Computed values

crystal  space group  system  functional  remark  pair association energy (negative favors association) [eV]
Nb₉AlB₁₇  C2/m  close pair  HSE06  doubtful: it includes the strain energy of another functional's geometry  0.370
Ge14Sb2Se19  P1  middle pair  r2SCAN+rVV10  doubtful: the cells may differ in a second way, such as a distortion that only some of them made, so their differences needn't come from the stated change  0.487
Ta₂Nb₅MoAsP₇  Cm  middle pair  SevenNet-0 (machine-learned potential)  -  0.008
Zr₂AlFe₇Au₂  Cmm2  close pair  HISS  doubtful: it includes the strain energy of another functional's geometry  0.520
Sc4CdGa11  P4/mmm  middle pair  LDA  doubtful: it includes the strain energy of another functional's geometry  0.015
Ca6GaAu7  P1  middle pair  MACE-MPA-0 (machine-learned potential)  doubtful: the cells may differ in a second way, such as a distortion that only some of them made, so their differences needn't come from the stated change  -0.226
Mg₂Cd₂Zn₄AsTe₇  Cm  far pair  MACE-MPA-0 (machine-learned potential)  -  0.173
Al₁₂GeP₇As₂Sb₂  P1  close pair  MS1  doubtful: it includes the strain energy of another functional's geometry  -0.323
Nb2Pt2S7Br  Cm  far pair  PET-OMat-S (machine-learned potential)  doubtful: it includes the strain energy of another functional's geometry  1.211
In₄Al₇GeAs₁₀Sb₂  Pm  close pair  r2SCAN  doubtful  -0.121
Ti₁₁PbAl₄O₂  Pm  far pair  PBEsol  -  -0.368
Pd₇SeTe₈  Cm  far pair  r2SCAN-L  doubtful: it includes the strain energy of another functional's geometry  0.053